{"formula": "InGaZnO4 (amorphous, quench rate = 270 K/ps)", "case": "In atom (bonded to 6 O; 3.97 Å from the defect) at an O vacancy (charge 0; the missing O was bonded to 1 In, 1 Ga and 2 Zn; nearest metals Zn at 1.7 Å, Zn at 1.7 Å, Ga at 1.7 Å, In at 2.4 Å and In at 3.4 Å)", "xc": "DFT (r2SCAN)", "remark": "not checked against measurements; a learned potential made the glass; includes a lasting rearrangement of the glass; with the core hole its sign may differ", "initial-state ΔBE(In 1s) vs. the In mean in the defect-free film [eV]": 0.15, "initial-state In 1s core-level binding energy shift relative to the same atom in the defect-free structure [eV]": 0.01}